Simulation summary

Formula; Case; Functional; Remark; Shortest Mg-N distance from the solute [Å]; Shortest Mg-Cu distance from the solute [Å]; Shortest Mg-Al distance from the solute [Å]; net Bader charge of the Mg solute [e]; V_Voronoi of the Mg solute [Å3]
magnesium segregated at the Cu(111)∥N-terminated wz-AlN(000-1) coincidence interface; solute at its lowest-energy site, one per 0.72 nm², with AlN strained -2.2% and -2.2% to fit a 13:9 surface-cell match at 13.9° rotation; r2SCAN meta-GGA; an idealized interface, with no sites tried inside the AlN; 2.20; 2.56; 2.73; 1.66; 13.2